Relaxed structures from a DFT study of the gas-phase oxidative addition Pt(acac)2 + CH4 → PtH(acac)2(CH3); acac: acetylacetonate

They can include metastable forms and fragments. Learned potentials proposed many of the starting structures.

A free molecule (11 C, 18 H, 4 O and 1 Pt atoms, singlet), relaxed in ωB97X-D3(BJ):
34
pbc="F F F"
Pt 0.628 0.992 0.32
C 0.205 2.911 -0.152
H 1.058 3.385 -0.658
H -0.048 3.471 0.759
H -0.665 2.905 -0.828
C -2.384 -0.619 -2.453
H -2.302 -0.923 -3.504
H -3.147 0.169 -2.357
H -2.719 -1.474 -1.847
C -1.079 -0.104 -1.887
O -1.117 0.245 -0.677
C 0.055 -0.052 -2.737
H -0.091 -0.398 -3.76
C 1.343 0.387 -2.419
C 2.418 0.347 -3.478
H 3.24 -0.294 -3.124
H 2.045 -0.032 -4.438
H 2.827 1.36 -3.615
O 1.773 0.846 -1.3
C 0.951 -3.109 1.867
H 0.772 -3.625 0.912
H 2.031 -3.168 2.073
H 0.402 -3.616 2.672
C 0.566 -1.654 1.721
O 1.078 -1.058 0.737
C -0.309 -1.084 2.681
H -0.666 -1.749 3.468
C -0.762 0.235 2.745
C -1.69 0.646 3.862
H -1.235 1.478 4.421
H -2.628 1.018 3.425
H -1.909 -0.182 4.549
O -0.489 1.207 1.952
H 1.846 1.539 1.072

An intermediate (11 C, 18 H, 4 O and 1 Pt atoms, singlet), relaxed in ωB97X-D3(BJ):
34
pbc="F F F"
Pt 0.833 0.762 -0.723
C -0.201 -1.251 3.48
H -0.989 -1.953 3.162
H 0.452 -1.791 4.185
H -0.652 -0.388 3.988
C 0.604 -0.779 2.277
O 0.691 0.432 2.056
C 1.242 -1.832 1.509
H 1.185 -2.831 1.947
C 1.961 -1.743 0.336
C 2.689 -2.964 -0.18
H 3.748 -2.709 -0.338
H 2.619 -3.817 0.507
H 2.272 -3.244 -1.16
O 2.134 -0.716 -0.451
C -2.349 3.483 -1.511
H -2.29 4.052 -0.57
H -3.402 3.335 -1.781
H -1.85 4.081 -2.289
C -1.611 2.18 -1.341
O -0.375 2.313 -1.062
C -2.301 0.964 -1.487
H -3.363 1.026 -1.723
C -1.755 -0.322 -1.362
C -2.631 -1.533 -1.558
H -2.577 -2.161 -0.657
H -2.238 -2.127 -2.397
H -3.676 -1.264 -1.759
O -0.541 -0.611 -1.093
C 2.45 2.276 0.036
H 3.513 2.022 0.12
H 2.268 3.352 -0.058
H 1.928 1.88 0.922
H 2.214 1.875 -1.024
